First-principles data

## amorphous InGaZnO4, O atom (bonded to 1 In and 2 Ga; 3.21 Å from the defect) at an O vacancy (charge +2; the missing O was bonded to 2 In and 1 Ga; nearest metals In at 2.3 Å, Ga at 2.9 Å, In at 3.0 Å, Ga at 3.7 Å and Ga at 3.8 Å)
HSE06 on r2SCAN geometries results
remark: such values missed their lab check; a learned potential made the glass
¹⁷O NMR quadrupolar coupling parameter C_Q: 5.08 MHz